Simulation summary

Crystal; Symmetry; Case; Functional; Remark; Result
clean (111) surface of copper; -; "surface Cu atom (bonded to 9 Cu, and to O of the adsorbate; 0.1 Å above the adsorbate-free surface's top heavy atom; one of 2 alike) beside intact adsorbed MoO2Cl2, adsorbed at an areal density of 1.14/nm²"; r2SCAN on r2SCAN+rVV10 geometries; "partly dissociated, with a bond stretched by over 18%; at best metastable, as a reacted form is lower"; "ground-state partial charge on Cu from Bader analysis 0.13 e; Bader charge on Cu in the core-hole state, including the charge of the hole 0.62 e"
TiN; Fm-3m; Cu on N's site; DFT-r2SCAN; -; "Bader charge on Cu -1.10 e; Cu site moment, m(Cu) 0.0 Bohr magnetons; Ω_rel 9.5 Å^3; closest Cu-Ti contact 2.29 Å"
Cu atom inserted into amorphous CaMgSi2O6; -; charge state q = 0, arithmetic mean over cells; DFT-r2SCAN; a learned potential made the glass; "Bader charge of Cu at the migration saddle point 0.25 e; M_tot at the migration TS 1 Bohr magnetons; NN distance of Cu (migration transition state, TS) 2.01 Å; E_strain(TS) of the amorphous host, migration 1.18 eV"
Cu atom inserted into amorphous Cu50Zr50; -; seeded in the largest open-volume sites and relaxed, site-averaged; DFT-r2SCAN; a learned potential made the glass; "Bader partial charge of copper at rest, not at the saddle point -1.33 e; V_Bader(Cu) at the energy minimum 18.2 Å^3; m_Cu at the local minimum 0.0 Bohr magnetons; shortest interatomic distance from Cu after relaxation 2.42 Å"
cubic CdTe (cadmium(II) telluride); F-43m, cubic; Cu interstitial at the (111) coherent twin boundary, rotational twin, charge state +1; DFT-r2SCAN; -; "Q_Bader(Cu), lowest-energy fault site 0.22 e; distance between copper and its closest atom at the energetically most favorable site in the fault 2.605 Å; Bader charge of Cu far from the fault 0.23 e; Cu nearest-neighbour distance far from the fault plane 2.643 Å"
ZrN; Fm-3m; Cu on N's site; DFT-r2SCAN; -; "Bader charge on Cu -1.68 e; Cu site moment, m(Cu) 0.0 Bohr magnetons; Ω_rel 11.0 Å^3; closest Cu-Zr contact 2.42 Å"
WN; Pm-3m; interstitial Cu; DFT-r2SCAN; -; "Bader charge on Cu 0.83 e; Cu site moment, m(Cu) 0.0 Bohr magnetons; Ω_rel 6.4 Å^3; closest Cu-N contact 2.10 Å"
trigonal Nb2N (niobium subnitride); P-31m, trigonal; Cu at an interstitial site (Cu_{i}); DFT-r2SCAN; -; "Bader charge on Cu -0.84 e; Cu site moment, m(Cu) 0.0 Bohr magnetons; Ω_rel 10.9 Å^3; closest Cu-Nb contact 2.36 Å; closest Cu-N contact 2.57 Å"
hexagonal NbN (niobium(III) nitride); P-6m2, hexagonal; Cu at an interstitial site (Cu_{i}); DFT-r2SCAN; -; "Bader charge on Cu -0.10 e; Cu site moment, m(Cu) 0.0 Bohr magnetons; Ω_rel 14.2 Å^3; closest Cu-N contact 1.86 Å; closest Cu-Nb contact 2.36 Å"
hexagonal Ge (germanium); P63/mmc, hexagonal; interstitial Cu at the I3 (T2) stacking fault on (0001), in the q = +1 charge state; r2SCAN (VASP); -; "net Bader charge on Cu at the most stable site in or next to the fault 0.1 e; distance from Cu to its nearest Ge neighbor at the most energetically favorable site within or next to the fault 2.446 Å; Bader charge of Cu far from the fault 0.1 e; smallest copper–germanium separation well away from the fault 2.442 Å"
an extra Cu atom in amorphous MoN; -; relaxed from the largest voids, mean over sites; DFT-r2SCAN; a learned potential made the glass; "Bader charge of Cu at the saddle point of the lowest-barrier hop 0.33 e; Bader atomic volume of Cu at the saddle point of the lowest-barrier jump 12.0 Å^3; Cu magmom at the transition state of the easiest hop 0.0 Bohr magnetons; distance between Cu and the closest neighboring atom at the saddle point of the lowest-barrier jump 1.93 Å"
monoclinic hafnium(IV) oxide; P21/c, monoclinic; Cu at an interstitial site (Cu_{i}), charge -1, atom: Cu with 4 O at 1.95 to 2.38 Å and 5 Hf at 2.54 to 2.81 Å, part of the defect; DFT-r2SCAN; -; ground-state q_Bader(Cu) -0.03 e